Relaxed structures from a DFT study of interstitial O near the interface of Hf0.5Zr0.5O2/SiO2 on Si(001)

They can include metastable forms and reference structures, such as a clean host or a free molecule. Learned potentials proposed many of the starting structures, and made any amorphous part.

A periodic cell (H8Hf34O261Si244Zr32), relaxed in HSE06:
579
Lattice="10.8885 10.8885 0 -10.8885 10.8885 0 1.0861 -0.355 38.0228" pbc="T T T"
O -2.551 8.118 0.22
O -8.025 13.612 0.164
O 2.857 13.612 0.157
O -2.558 18.998 0.221
Si -1.407 9.269 0.27
Si -6.849 14.736 0.297
Si 4.031 14.738 0.297
Si -1.418 20.153 0.276
Si 1.604 1.726 0.432
Si 2.035 7.064 0.355
Si -6.773 9.389 0.439
Si 4.129 9.404 0.443
Si 1.603 12.607 0.423
Si 2.016 17.94 0.392
Si -3.665 6.975 0.512
Si -3.673 17.856 0.506
Si -1.702 3.573 0.627
Si -3.376 12.682 0.594
Si 7.513 12.685 0.583
Si -1.702 14.458 0.626
Si 0.265 8.145 1.542
Si -8.05 10.942 1.633
Si 2.842 10.947 1.637
Si 0.253 19.037 1.558
Si 3.034 5.466 1.714
Si -2.393 10.903 1.725
Si 8.489 10.905 1.723
Si -5.209 13.67 1.674
Si 5.679 13.672 1.666
Si 3.034 16.347 1.733
Si -2.563 5.386 1.815
Si -5.241 8.192 1.756
Si 5.648 8.191 1.756
Si -2.566 16.272 1.812
Si 0.11 2.763 1.864
Si 0.112 13.646 1.859
Si -1.083 6.797 3
Si -9.352 9.535 3.008
Si 1.54 9.532 3.003
Si -6.609 12.268 2.99
Si 4.282 12.273 2.991
Si -1.092 17.683 3.006
Si 1.569 4.164 3.07
Si -6.535 6.801 3.134
Si 4.349 6.801 3.13
Si -3.843 9.571 3.055
Si 7.044 9.572 3.056
Si 1.566 15.044 3.077
Si -1.098 1.294 3.199
Si -3.956 4.11 3.165
Si -1.094 12.181 3.2
Si -3.955 14.997 3.168
Si -2.532 2.71 4.442
Si 0.225 5.492 4.446
Si -7.967 8.192 4.391
Si -2.47 8.166 4.374
Si 2.922 8.191 4.392
Si -5.248 10.917 4.391
Si 5.64 10.918 4.391
Si -7.953 13.634 4.382
Si -2.53 13.597 4.444
Si 2.937 13.631 4.388
Si 0.222 16.377 4.448
Si -2.473 19.055 4.378
Si -5.235 5.469 4.544
Si -10.624 10.839 4.501
Si 0.267 10.835 4.5
Si -5.239 16.359 4.541
Si -1.148 4.095 5.776
Si 4.258 4.085 5.807
Si -3.82 6.838 5.808
Si 1.577 6.848 5.786
Si -6.594 9.546 5.766
Si -1.143 9.499 5.8
Si 4.294 9.546 5.766
Si -9.275 12.266 5.79
Si -3.899 12.254 5.786
Si 1.615 12.261 5.792
Si 6.991 12.255 5.786
Si -1.149 14.982 5.779
Si 4.261 14.974 5.811
Si -3.824 17.728 5.808
Si 1.577 17.736 5.785
Si -1.143 20.389 5.801
Si 0.221 2.733 7.135
Si 2.918 5.475 7.141
Si -5.217 8.195 7.14
Si 5.67 8.196 7.142
Si -2.518 10.887 7.118
Si 8.373 10.891 7.118
Si -5.245 13.621 7.143
Si 0.222 13.619 7.136
Si 5.647 13.622 7.146
Si 2.919 16.366 7.141
Si -2.486 5.452 7.169
Si 0.215 8.16 7.17
Si -7.929 10.912 7.162
Si 2.961 10.909 7.165
Si -2.489 16.341 7.168
Si 0.216 19.051 7.169
Si -1.164 1.368 8.479
Si -3.88 4.087 8.503
Si 1.567 4.119 8.495
Si -6.584 6.816 8.495
Si -1.137 6.81 8.543
Si 4.302 6.814 8.493
Si -9.309 9.536 8.501
Si 1.579 9.533 8.501
Si -3.854 9.55 8.507
Si 7.036 9.553 8.505
Si -6.569 12.272 8.528
Si -1.165 12.254 8.477
Si 4.322 12.272 8.528
Si -3.884 14.975 8.499
Si 1.569 15.008 8.492
Si -1.137 17.701 8.538
Si 2.958 2.789 9.843
Si 0.176 10.872 9.829
Si 11.066 10.876 9.833
Si 2.961 13.68 9.84
Si 0.217 5.446 9.893
Si -5.232 5.452 9.866
Si 5.654 5.451 9.863
Si -7.927 8.189 9.861
Si -2.516 8.181 9.884
Si 2.959 8.185 9.861
Si 8.376 8.184 9.881
Si -5.188 10.918 9.873
Si 5.705 10.919 9.873
Si -2.535 13.601 9.854
Si 8.358 13.603 9.861
Si 0.218 16.337 9.886
Si 1.567 1.386 11.082
Si 1.567 12.274 11.07
Si -1.195 4.091 11.207
Si -3.894 6.821 11.228
Si 1.593 6.826 11.222
Si 6.994 6.823 11.218
Si -6.527 9.542 11.204
Si 4.365 9.539 11.197
Si -1.198 14.98 11.192
Si 1.593 17.718 11.218
Si 4.322 4.112 11.274
Si -1.176 9.544 11.266
Si 9.714 9.546 11.268
Si -3.856 12.254 11.289
Si 7.036 12.255 11.292
Si 4.324 15.002 11.275
Si 0.181 2.66 12.446
Si -7.916 10.981 12.411
Si 2.977 10.981 12.395
Si 0.176 13.549 12.427
Si -2.545 5.468 12.586
Si 2.972 5.523 12.611
Si -5.2 8.189 12.638
Si 0.226 8.179 12.58
Si 5.69 8.186 12.633
Si -2.544 16.358 12.57
Si 2.973 16.416 12.608
Si 0.229 19.07 12.58
Si -2.551 10.857 12.698
Si 8.34 10.858 12.702
Si -5.205 13.627 12.66
Si 5.686 13.628 12.663
Si 1.539 4.053 13.718
Si 1.677 9.615 13.734
Si 1.533 14.94 13.696
Si -9.215 9.611 13.754
Si -1.152 6.827 13.937
Si -6.604 12.215 13.933
Si -1.099 12.223 13.925
Si 4.284 12.21 13.924
Si 9.79 12.217 13.939
Si -1.154 17.712 13.925
Si -3.868 15.022 14.023
Si 7.017 15.017 14.04
Si -6.632 6.936 14.056
Si 4.263 6.929 14.05
Si -3.875 9.488 14.154
Si 7.011 9.486 14.15
Si 2.63 2.531 15.079
Si 0.048 5.188 15.074
Si 0.571 11.087 15.148
Si 2.626 13.419 15.055
Si 0.05 16.076 15.057
Si 0.569 0.193 15.174
Si -2.16 2.97 15.207
Si -7.598 8.795 15.229
Si 3.286 8.786 15.208
Si -5.779 10.417 15.231
Si 5.104 10.411 15.226
Si -2.16 13.866 15.19
Si -5.031 5.783 15.322
Si 5.865 5.776 15.32
Si -2.639 7.859 15.476
Si 8.25 7.855 15.465
O 1.569 1.405 15.598
O 1.57 12.296 15.595
O -1.045 4.092 15.672
O -1.041 14.981 15.663
O -3.817 6.776 15.767
O 7.072 6.775 15.774
H 0.839 16.703 16.139
H 0.828 5.812 16.164
O 3.046 3.325 16.431
O 3.052 14.247 16.385
O 0.32 10.256 16.541
O -2.72 13.106 16.523
O 8.19 13.092 16.546
H -5.497 10.844 16.631
H 5.381 10.838 16.627
O 0.341 21.164 16.584
O 5.136 5.399 16.724
O -8.365 8.695 16.706
O 2.499 8.665 16.673
O 5.123 16.327 16.734
O -1.957 19.011 16.944
O -1.979 8.117 16.967
Si 1.294 9.378 17.515
Si 1.316 20.286 17.558
Si 2.589 14.305 17.932
O -4.418 14.439 17.938
O 6.484 14.471 17.887
Si 2.581 3.404 17.978
O -0.851 5.955 18.018
Si -3.021 13.628 18.025
Si 7.866 13.642 18.034
O -0.837 16.842 17.985
O 1.068 4.022 18.095
Si 5.316 4.661 18.14
O 1.074 14.912 18.061
Si 5.319 15.56 18.132
Si -1.092 7.544 18.212
O 0.349 8.273 18.214
Si -1.078 18.431 18.191
O 0.363 19.162 18.223
O -1.664 3.522 18.51
O 2.647 12.818 18.53
O -1.661 14.407 18.485
O 2.64 1.935 18.619
O 3.825 4.231 18.639
O 3.829 15.112 18.622
Si -0.381 15.42 18.629
Si -0.385 4.536 18.665
O -8.903 10.29 18.73
O 1.968 10.289 18.666
O -3.383 12.414 19
O 7.455 12.466 19.035
O -4.948 5.582 19.317
O 5.938 5.598 19.305
Si 2.053 11.68 19.486
Si -8.831 11.674 19.578
O -1.847 18.673 19.624
O -1.84 7.808 19.654
O 0.54 1.254 19.939
O 0.552 12.177 19.881
O -4.224 10.116 20.004
O 6.626 10.164 20.034
O -0.167 4.771 20.239
O -0.162 15.649 20.205
Si -3.349 11.467 20.297
Si 7.496 11.515 20.329
O -1.757 11.157 20.505
O 9.083 11.193 20.528
Si -4.513 5.231 20.839
O 2.937 11.519 20.822
Si -4.526 16.121 20.827
O -7.972 11.53 20.93
Si -0.518 1.054 21.115
O -3.065 4.597 21.133
Si -0.485 11.944 21.073
O -3.076 15.475 21.098
Si -1.657 18.911 21.222
Si -1.686 8.041 21.256
Hf -4.897 8.842 21.33
Hf 6.015 8.829 21.331
O -4.537 6.707 21.525
O 6.357 6.708 21.518
O -5.638 15.099 21.451
O 5.279 15.083 21.473
O -0.486 19.87 21.595
O 3.257 5.841 21.703
O -0.535 9.008 21.674
O -3.82 12.13 21.677
O 7.029 12.184 21.713
O 3.257 16.687 21.707
Zr -1.171 15.395 21.814
O -0.848 2.45 21.942
Zr -1.158 4.508 21.862
O -6.741 8.275 21.949
O 4.159 8.308 21.897
O -0.859 13.323 21.912
O 7.889 8.583 22.034
O -1.555 6.633 22.098
O -3.041 8.605 22.055
O -1.539 17.503 22.072
O 2.836 3.217 22.232
Si 3.873 4.439 22.23
O 1.571 7.773 22.194
O 2.824 14.091 22.161
Si 3.883 15.289 22.22
O 1.565 18.625 22.194
O 0.232 11.234 22.348
Si 3.04 7.269 22.411
O 11.006 11.195 22.407
Si 3.023 18.106 22.423
O -5.495 10.304 22.603
O 5.594 10.193 22.727
Hf 3.056 12.001 22.725
Hf -7.736 11.997 22.849
O 0.405 4.836 23.209
Zr 0.716 9.293 23.168
O 0.381 15.712 23.174
Zr 0.698 20.148 23.166
O 2.638 10.042 23.317
Zr -3.298 17.568 23.344
Zr -3.307 6.67 23.368
O -8.299 10.018 23.361
Hf -4.36 11.787 23.569
Hf 6.59 11.784 23.616
O 4.8 12.736 23.561
O -6.007 12.87 23.609
O 1.582 1.865 23.783
O 1.57 12.782 23.774
O -4.441 15.956 23.776
O 3.819 4.698 23.877
O -4.432 5.053 23.877
O 3.848 15.483 23.882
O -2.05 15.799 23.949
Hf -0.458 1.584 24.005
O -2.03 4.921 23.97
Hf -0.47 12.499 23.97
O -2.511 12.918 24.031
O 3.357 7.302 24.093
O -5.022 7.635 24.088
O 5.904 7.66 24.137
O 8.424 12.895 24.07
O 3.339 18.095 24.087
Hf 1.87 3.863 24.238
Zr -6.449 9.22 24.159
Zr 4.458 9.276 24.238
Hf 1.839 14.77 24.216
O 0.596 7.889 24.725
O 0.576 18.734 24.709
Zr -0.454 6.065 24.784
O -2.154 7.474 24.825
O -0.251 10.694 24.773
O 10.6 10.66 24.819
Zr -0.472 16.922 24.778
O -2.133 18.357 24.811
O -4.659 10.16 24.904
Hf 5.05 5.962 25.003
Zr -3.402 14.555 25.003
Hf 5.015 16.843 25.04
O 6.163 10.254 25.14
Zr 7.488 14.562 25.083
O 3.658 11.245 25.229
O -7.174 11.298 25.202
O 0.112 3.113 25.325
O 0.078 14.01 25.295
O 1.403 5.539 25.515
O 6.499 12.747 25.476
O 1.377 16.392 25.495
O -4.345 12.568 25.601
Zr 4.494 13.111 25.744
O 2.67 13.966 25.948
O -5.311 14.937 25.866
O 2.711 3.044 25.959
Hf 2.162 7.388 26.047
Zr -6.32 13.11 26.041
O 5.558 14.995 26.026
O -7.221 8.775 26.051
O 3.717 8.82 26.146
Hf 2.126 18.221 26.073
O 6.791 6.106 26.282
O -4.194 6.348 26.361
O 3.785 6.094 26.568
O -2.246 9.749 26.552
O 3.744 16.971 26.58
O -1.091 6.036 26.665
O 8.584 9.747 26.698
O -1.113 16.835 26.657
Hf 8.313 7.511 26.808
Hf -2.574 7.623 26.835
Hf -0.357 10.476 26.826
Zr -4.074 10.633 26.775
Hf 10.498 10.464 26.852
O -2.907 14.54 26.927
O 1.219 20.012 26.942
O 1.451 0.787 26.959
O -2.913 3.816 26.981
O 1.279 9.168 26.961
Zr -7.886 10.444 26.967
Zr 3.017 10.537 27.034
Zr 6.748 10.475 27.049
O 1.45 11.72 26.953
O -0.956 1.497 27.13
O -0.948 12.382 27.091
Hf 0.911 2.718 27.198
Hf 0.905 13.657 27.196
O 6.566 8.448 27.544
O -6.092 11.524 27.465
O 4.655 11.942 27.457
O -4.345 8.825 27.658
Zr -4.416 15.626 27.834
Zr -4.411 5.027 27.924
O 1.875 6.914 28.104
O -0.926 7.944 28.122
O -5.888 14.085 28.101
O 1.87 17.786 28.112
O -0.967 18.744 28.13
O 7.225 12.105 28.196
O -0.493 3.943 28.27
O -3.55 11.921 28.267
O -0.545 14.809 28.289
O 2.273 3.713 28.391
Hf 8.844 13.433 28.437
O 2.2 14.702 28.401
Zr 3.217 5.474 28.495
Hf -2.023 13.356 28.457
O 4.856 14.73 28.544
O -2.87 6.224 28.599
Zr 3.344 16.405 28.584
O -2.964 17.009 28.599
Hf -0.943 5.885 28.819
O 5.169 6.069 28.924
O -5.7 6.479 28.917
O 10.57 10.312 28.945
O -0.301 10.367 28.925
Hf -1.007 16.735 28.862
O -8.124 9.665 28.955
O 2.731 9.803 29.042
O 5.713 9.995 28.982
Zr 0.785 8.557 29.068
Zr 0.781 19.381 29.055
Zr 5.592 12.979 29.237
Zr -5.238 12.572 29.308
Hf 5.935 7.906 29.41
O 0.89 1.861 29.465
Hf -5.101 8.363 29.492
O 0.879 12.779 29.47
O -3.643 14.295 29.456
O 7.273 14.415 29.471
O -5.478 10.461 29.834
O -7.171 12.344 29.958
O 3.726 12.461 29.957
O 5.637 10.907 30.077
O 0.187 6.935 30.19
O 0.14 17.815 30.218
Hf 2.353 2.916 30.301
O 9.218 12.78 30.323
Hf 2.322 13.883 30.276
O 2.931 5.039 30.413
O -1.668 12.757 30.363
O 7.48 8.118 30.494
O -3.501 8.202 30.492
O 2.88 16.004 30.471
Hf -7.345 10.328 30.618
Hf 3.676 10.426 30.611
Zr 10.845 11.376 30.649
Zr -0.016 11.384 30.671
O -1.341 4.67 30.832
O -1.371 15.549 30.841
O 4.592 8.525 30.853
O -6.486 8.466 30.998
O 0.797 9.367 30.984
O 0.901 20.247 30.968
O -5.067 13.381 31.333
O 5.82 13.506 31.33
Zr -2.996 14.116 31.474
Zr 7.908 14.159 31.486
O 1.96 0.849 31.697
O 1.06 3.691 31.727
O 2.003 11.694 31.665
O 1.028 14.578 31.744
Si -0.301 4.502 32.044
Si -3.161 8.421 32.049
Si 7.742 8.404 32.054
Si -0.334 15.391 32.059
O 3.49 3.353 32.163
O -3.777 4.975 32.196
O 2.455 7.215 32.25
Hf 0.27 7.853 32.228
O 3.456 14.262 32.18
O -3.798 15.831 32.161
Hf 0.289 18.756 32.245
O -1.708 7.846 32.312
O -3.379 9.974 32.403
O 7.467 9.951 32.396
O 9.859 11.022 32.368
O -0.987 11.067 32.414
O 2.394 18.099 32.369
O -1.694 18.754 32.373
Zr 2.531 5.182 32.52
Si -6.067 13.472 32.616
Si 4.812 13.523 32.605
Zr 2.481 16.07 32.569
O 0.369 5.812 32.698
O 3.284 9.835 32.705
O -3.101 12.611 32.736
O 7.776 12.609 32.697
O 0.327 16.702 32.716
O -7.691 9.835 32.792
O -4.365 7.628 32.887
O 6.518 7.595 32.861
O 4.289 12.012 32.948
O 4.766 5.944 33.007
Hf 4.124 7.941 32.959
Si -2.467 11.164 33.037
Si 8.384 11.153 33.006
O -6.631 11.998 33.013
Hf -6.819 7.952 33.053
Si 2.788 11.35 33.062
Si -8.142 11.361 33.093
O 4.763 16.86 33.067
O -1.096 3.599 33.167
Si 6.409 5.939 33.194
Si -4.482 5.975 33.214
O -1.119 14.482 33.18
O -5.462 14.203 33.943
O 5.418 14.22 33.946
O 0.329 8.721 34.012
O 0.329 19.61 34.037
O 1.923 0.783 34.411
O 1.971 11.639 34.388
O 2.477 5.257 34.473
O 2.442 16.123 34.525
O -3.671 5.865 34.622
O 8.236 10.977 34.627
O -3.666 16.723 34.6
O -2.634 10.969 34.654
Si -0.884 3.443 34.824
O 3.475 7.659 34.822
Si -0.889 14.316 34.831
O 3.431 18.532 34.918
O 0.636 2.889 35.181
O 0.632 13.735 35.163
O -1.578 7.461 35.349
O 8.808 13.4 35.337
O 3.488 2.541 35.434
O -1.232 4.912 35.386
O -2.085 13.395 35.364
O 3.489 13.415 35.423
O -1.229 15.789 35.395
O -1.602 18.346 35.351
Si 1.964 1.95 35.545
Si 2.51 6.513 35.491
Si -0.093 8.154 35.452
Si 1.971 12.811 35.528
Si -5.776 13.687 35.474
Si 5.109 13.696 35.472
Si 2.463 17.376 35.548
Si -0.115 19.036 35.466
Si -2.37 6.069 35.581
O -4.684 12.471 35.62
O 6.208 12.485 35.615
Si -2.373 16.943 35.576
Si -3.075 12.142 35.669
Si 7.816 12.151 35.652
O 1.008 7.029 35.81
O 0.959 17.893 35.849
O -0.058 9.23 36.697
O -5.447 14.692 36.716
O 5.429 14.699 36.717
O -0.078 20.12 36.705
O 2.951 5.948 36.949
O 1.882 1.258 37.007
O 1.891 12.122 36.991
O 2.893 16.802 37.006
O -2.991 6.008 37.077
O -3.005 16.888 37.071
H -5.045 9.605 37.249
O -2.739 11.689 37.171
O 8.162 11.699 37.152
H -0.14 3.642 37.318
H 5.868 9.63 37.262
H -0.138 14.522 37.316
O -6.773 7.904 37.996
O 4.127 7.929 37.98
